TiVFe4 (F-43m) was studied in DFT (r2SCAN), where its DOS(E_F) equals 1.18 per eV per atom.
Within r2SCAN shifted to the HSE06 gap, dipotassium dimolybdate (K2Mo2O7) (C2/m, No. 12) is found to have a direct absorption edge (α = 1 μm⁻¹) of 5.55 eV, a calculated onset energy in excess of the band gap E_g of 0.04 eV, a direct absorption edge (α = 10 μm⁻¹) of 5.57 eV, an α at 589 nm (direct transitions only) of 0.00 per μm and an ideal PCE at 0.5 μm absorber thickness (direct transitions only) of 0.0 %.
HfZr2N3 (P-3m1) was studied in DFT (r2SCAN), where its bulk modulus B equals 268 GPa.
TaCo2Pd (P4/mmm, No. 123) was studied in DFT (r2SCAN), where its reflectivity at 450 nm equals 66 %, its reflectivity at 550 nm equals 65 %, its reflectivity at 633 nm equals 65 % and its reflectivity at 650 nm equals 65 %.
Within r2SCAN+rVV10, Mg2Al2Po5 (P-3m1, No. 164) is found to have a first-neighbor distance r(Al–Po) of 2.62 Å and a first-neighbor distance r(Mg–Po) of 2.94 Å.
La2NpO6 (C2/m, No. 12) was studied in r2SCAN+U, where its calculated energy gap equals 0.93 eV.
Pd6AuZn (C2/m) was studied in DFT (r2SCAN), where its second-order elastic constant C44 equals 70.2 GPa, its second-order elastic constant C55 equals 38.8 GPa, its second-order elastic constant C66 equals 71.6 GPa, its second-order elastic constant C15 equals -21.5 GPa, its second-order elastic constant C25 equals -4.8 GPa and its second-order elastic constant C35 equals 24.0 GPa.
Within DFT (r2SCAN), FeRh2Pd (R-3m) is found to have a ħω_p of 6.04 eV, an rms electron group velocity at E_F of 3.85 ×10⁵ m/s, a ρ·λ of 6.05 ×10⁻¹⁶ Ω m², a lowest free-carrier plasma energy of 4.08 eV, a maximum Drude plasma frequency of 6.82 eV and a product of bulk resistivity and mean free path (ρ_0λ) along the optimal axis of 4.92 ×10⁻¹⁶ Ω m².
Mn2TiTe6 (C2/m) was studied in r2SCAN+rVV10, where its second-order elastic constant C46 equals 7.4 GPa.
Within hybrid DFT (HSE06), HgIn4I2Cl2 (C2/m, No. 12) is found to have a calculated smallest valence-to-conduction band separation at the same k-point of 0.90 eV, a calculated fundamental gap including spin–orbit effects of 0.17 eV and a calculated E_g^dir (with SOC) of 0.78 eV.
Sr3Ni3Zn (Cmcm, No. 63) was studied in DFT (r2SCAN), where its average volume per atom equals 22.6 Å³/atom.
Within hybrid DFT (HSE06), Rb5Tl3O (Cmcm, No. 63) is found to have a calculated smallest valence-to-conduction band separation at the same k-point of 0.44 eV, a calculated fundamental gap including spin–orbit effects of 0.39 eV and a calculated E_g^dir (with SOC) of 0.54 eV.
C20H24Cd2Cl4N2O4 (P-1, No. 2) was studied in r2SCAN+rVV10, where its electron band mass equals 10.00 mₑ.
Within r2SCAN+rVV10, Rb2CuBr2Cl4 (I4/mmm) is found to have an average volume per atom of 27.6 Å³/atom.
Within r2SCAN+rVV10, C14H8CdN4O4 (P2_1/c, No. 14) is found to have a c-axis hole effective mass of 3.3 mₑ, a m*_h,b of 5.2 mₑ and a hole effective mass perpendicular to the bc plane of 7.1 mₑ.
C4H22Cl3O10Pr (P-1, No. 2) was studied in r2SCAN+rVV10, where its bulk modulus B equals 28 GPa.